First-principles data

NpAl3 (Pm-3m), neutral Np-on-Al antisite, 32-atom cell / PBEsol (remark: doubtful) / net spin magnetization integrated over the cell: 0.213 Bohr magnetons / largest single-site spin moment (m_max): 3.409 Bohr magnetons